1. Au₄SnO₄ (gold tin oxide) (#86): DFT-HSE06 computed Eg 0.88 eV
2. Nb₂Pd₃Se₈ (niobium palladium selenide) (#55): phonons at Γ and the response to a field (r²SCAN+rVV10) AMSET input static dielectric constant ε0 16.4, effective polar optical phonon energy 17 meV